We ran PBE0-D3(BJ)//ωB97X-D3(BJ) on the gas-phase electron-impact dissociative ionization GeI₄ + e⁻ → I⁺ + GeI₃ + 2e⁻ (remark: not checked against measurements) and found that its thermochemical onset at 0 K is 12.64 eV.
We ran transition-state theory on ωB97M-V//PBE0-D3(BJ) on the gas-phase reaction Mn(EtCp)2 + HF → Mn(EtCp)F + EtCpH (remark: not checked against measurements; a ground state's spin is unsure; the products need a change of spin; the barrier from the reactants' complex may be much higher) and found that its log10 k_eff (s⁻¹) per molecule at 100 Pa co-reactant pressure and 200 °C is -9.8, its log10 k_eff (s⁻¹) per molecule at 100 Pa co-reactant pressure and 300 °C is -7.5 and its log10 k_eff (s⁻¹) per molecule at 100 Pa co-reactant pressure and 400 °C is -5.9.
When an O atom (in C6H19GaHfN3O2; bonded to H and Ga; accepting an H bond from O) of the adsorbed product of the step Ga-O-H* + Hf(NMe2)4 → Ga-O-Hf(NMe2)3* + HNMe2 (earlier: GaMe3 binds at O-H and loses Me as CH4, then H2O replaces the grafted group's Me with OH, releasing CH4 (twice)) on hydroxylated α-cristobalite SiO₂(101) (single silanols, 4.9 OH/nm²) (0.61 nm⁻² coverage) is calculated with r²SCAN+rVV10 (remark: the product may have lower forms), the length of the O–H bond is 0.96 Å, the length of the O–Ga bond is 1.80 Å, the H···A distance as acceptor A in O–H···A is 1.67 Å and the height along the surface normal, measured from the adsorbate-free slab's topmost heavy atom is 1.2 Å.
When the gas-phase dissociation ZnH(SMe) → ZnH + SMe is calculated with B2GP-PLYP-D3(BJ)//ωB97X-D3(BJ) (remark: not checked against measurements), the bond strength (BDE, 0 K) is 3.32 eV.
We ran PBEsol on Fe (elemental iron) (space group Im3̄m, No. 229) (under uniaxial tension along [100], all other stress components relaxed) and found that its magnetic moment per 1-atom cell at 0% tensile strain is 2.1 μB, its magnetic moment per 1-atom cell at 1% tensile strain is 2.1 μB, its magnetic moment per 1-atom cell at 2.5% tensile strain is 2.11 μB, its magnetic moment per 1-atom cell at 5% tensile strain is 2.13 μB, its magnetic moment per 1-atom cell at 7.5% tensile strain is 2.16 μB and its magnetic moment per 1-atom cell at 10% tensile strain is 2.19 μB.
We ran ωB97X-D3(BJ) on gaseous SnMe3(NSi2H6) (name: (disilylamido)trimethyltin) and found that its vibrational zero-point energy is 4.523 eV.
We ran r²SCAN molecular dynamics on the recoil ejection of Al from the surface of bare (111) face of Al (kick along the outward normal to the Al atom, which has 9 Al-Al bonds to the surface and is outermost, 0.83 nm² cell at 0 K) (remark: this method missed its lab check on differences between elements' cohesive energies) and found that its threshold recoil energy is 4.41 eV and its threshold recoil energy / frozen-atom removal energy is 1.05.
We ran rev-vdW-DF2//r²SCAN+rVV10 on CH₄ adsorbed on Si₀.₅Ge₀.₅(100) with OH on the Si and H on the Ge of each dimer, on alternate sides of the row (molecular adsorption, coverage 0.82 nm⁻²) (remark: not checked against measurements; one random arrangement of the alloy) and found that its adsorption energy E_ads (negative = exothermic) is -0.14 eV.
When CH2C(CH2)NC adsorbed on Ni-terminated δ-Ni2Si(100) (axes b < a < c) is calculated with optB88-vdW//rev-vdW-DF2 (remark: the same calculation in rev-vdW-DF2 missed its lab check), the formation energy (gas-phase references: CH₄, NH₃, H₂) is 4.79 eV.
We ran BEEF-vdW on rev-vdW-DF2 geometries on an ordered monolayer of the silanetriol C4H12O3Si (O-H* + R-Si(OH)3 → O-Si(OH)2R* + H2O, R = butyl) on β-Si₃N₄(0001) with OH at 6.0 × 10¹⁴ cm⁻² and NH at 6.0 × 10¹⁴ cm⁻² (packing density 2 molecules/nm², 1 per supercell) (remark: not checked against measurements; the silanes aren't cross-linked) and found that its energy change per molecule on reaction of the gas with the uncoated surface (negative if energy is released) is -0.83 eV.
We ran rev-vdW-DF2//r²SCAN+rVV10 on the etch step CCl4(g) → CCl3 (on 2 Co) + Cl (on 3 Co), where the CCl3 is held only through its Cl, with no bond from its C to the surface (CCl4 breaking its C-Cl bond) on bare Co(0001) (0.84 nm² cell) (remark: not checked against measurements) and found that its reactant adsorption energy before reaction (negative means binding) is -0.78 eV.
When gaseous IMe (name: 1,3-dimethylimidazol-2-ylidene) is calculated with ωB97M-V//ωB97X-D3(BJ), the vertical ionization energy is 8.27 eV and the AIE is 7.84 eV.
When fcc Rh(100) with one adsorbed N atom per cell (116 Å² surface cell) is calculated with r²SCAN (remark: not checked against measurements), the k∥-conserving fraction of electron reflection is 0.69 and the interband reflection probability of electrons is 0.34.
When the gas-phase reaction NiCl2(py) → NiCl2 + pyridine (py: pyridine) is calculated with a collision-limit estimate on ωB97M(2)//PBE0-D3(BJ) (remark: not checked against measurements), the upper-bound log10 k(p→∞) at 200 °C, with k in s⁻¹ is 2.1, the upper-bound log10 k(p→∞) at 300 °C, with k in s⁻¹ is 4.8 and the upper-bound log10 k(p→∞) at 400 °C, with k in s⁻¹ is 6.6.
We ran HSE06 ΔSCF on r²SCAN+rVV10 geometries on a B atom (in B2H5; bonded to 4 H and B) of reacted B2H6 (split into B2H5 (on O) and H (on Ga)) on a-InGaZnO₄ (6.9 OH/nm²) (0.86 nm⁻² coverage) (remark: its lab check passed, but had no case like this; one small patch, and a learned potential made the glass; the surface is metastable, as it has a lower form; other products may be lower) and found that its B 1s binding energy (referenced to the vacuum level of the adsorbate-free surface, calibrated to one measured line) is 194.65 eV.
When vacancy-compensated Ca-doped Pca2₁ Hf₀.₅Zr₀.₅O₂, Ca on 6.25% of cation sites and vacancies on 3.12% of O sites ((001) layer biaxially strained by 0%, one Hf₁₅Zr₁₅Ca₂O₆₂ quasirandom cell, no configurational averaging) is calculated with r²SCAN+rVV10 (remark: not checked against measurements), the mean static dielectric constant at fixed strain is 22.8, the out-of-plane static dielectric constant at fixed strain is 25.1, the direction-averaged optical permittivity is 4.76, the static dielectric constant along the long a axis at fixed strain is 19.9, the strain-clamped static dielectric constant εbb is 23.2 and the εc at fixed strain (static, polar axis) is 25.1.
When vacancy-compensated Co-doped Pca2₁ Hf₀.₅Zr₀.₅O₂, Co on 6.25% of cation sites and vacancies on 3.12% of O sites (zero stress, single Hf₁₅Zr₁₅Co₂O₆₂ SQS cell, homogeneous polarization switching with polar and spacer layers interchanged) is calculated with HSE06 on r²SCAN+rVV10 geometries (remark: not checked against measurements), the switching barrier Eb is 46.9 meV per formula unit.
When a regular Si-Si bond with added S near the interface of nitrided SiO2 on Si(001) (1.2 Å into the Si from interface 1) is calculated with HISS (remark: one site in one model; shallow levels aren't counted), the defect charge stable across the Si bandgap is 0.00 e.
When P21/m AuAl(010) with one adsorbed H atom per cell (160 Å² surface cell, cell with β = 92°) is calculated with PBEsol + Boltzmann transport (remark: the same calculation in r2SCAN missed its lab check on pure metals; a wider cell would probably scatter more), the 1 − p, with p the Fuchs specularity parameter (0 for specular reflection) is 0.313, the current-direction-averaged slope of film resistivity versus inverse thickness per surface, thick-film limit is 6.28 μΩ cm nm, the thickness-normalised excess resistivity Δρ·d for one surface of a thick film, current in the [100] direction is 8.39 μΩ cm nm, the added resistivity times thickness per surface of a thick film (current perpendicular to [100]) is 4.18 μΩ cm nm, the diffuse-scattering cross-section of a single defect is 14.5 Å² and the rise in ρd above the clean-surface value, normalised to one defect per nm² is 2.90 μΩ cm nm.
We ran r²SCAN+rVV10 on AsH₃/θ-TaN(0001) with a full monolayer of NH on the next-layer N positions (molecular adsorption, coverage 1.12 nm⁻²) (remark: an idealized termination) and found that its slab deformation energy is 0.00 eV, its adsorbate distortion energy is 0.00 eV, its adsorbate-surface interaction energy E_int at the adsorbed geometry is -0.23 eV, its nonlocal dispersion contribution to the adsorption energy is -0.16 eV, its ΔE_ZPE on adsorption is 0.02 eV and its highest harmonic vibrational frequency of the adsorbate is 2189 cm⁻¹.
We ran DD-RSH-CAM on B at the O position in cubic yttrium sesquioxide (space group Ia3̄, No. 206) (remark: an unsure finite-size correction) and found that its no-phonon line energy for hole trapping by the defect in charge state +4 is 3.56 eV, its Franck-Condon shift dFC for capture of a hole by a center of charge +4 is 1.27 eV, its average phonon energy for hole capture in charge state +4 is 53 meV, its lower limit on the Huang–Rhys factor for hole capture by a center of charge +4 is 24.0, its classical nonradiative hole-trapping barrier (defect charge +4 before capture) is 1.03 eV and its photoluminescence peak energy for radiative recombination of a valence-band hole with the defect in charge state +4 is 2.29 eV.
When the aqueous cleavage of the Si-O bond of Si(OH)3-OSi(OH)3 (a cluster model of SiO2) by OH⁻ (6 further explicit waters, etchant at 1 mol/L, associative path) is calculated with ωB97M-V/SMD//B3LYP-D4 (remark: this method missed its lab check; the change with temperature is unreliable), the largest free energy barrier at 80 °C measured from the reactants or any preceding minimum is 59.4 kJ mol⁻¹ and the base-10 logarithm of the per-bond Eyring rate in s⁻¹ at 80 °C and an etchant concentration of 1 mol L⁻¹ is 4.1.
We ran HSE06 ΔSCF on r²SCAN geometries on a Ga atom (neighbours O at 1.90, 1.90, 1.97 and 2.09 Å; H at 1.56 Å; nearest metal Ga at 2.92 Å; 1.56 Å from the defect) at interstitial H (charge -1; as H on metal; nearest metals Ga at 1.6 Å, Ga at 2.5 Å, Ga at 2.8 Å, Ga at 3.0 Å and Ga at 3.3 Å) in amorphous gallium-zinc oxide (5:1 Ga:Zn) (remark: not checked against measurements; a learned potential made the glass; usually not the lowest form at this charge; without the cell's charged background, about 0.2 eV higher per unit of positive charge) and found that its ΔBE(Ga 2p) relative to the Ga mean in the defect-free film is -0.70 eV.
When Si on N's site in h-BN (space group P63/mmc) is calculated with DD-RSH-CAM (remark: this method missed its lab check), the highest stable charge q is 3 e.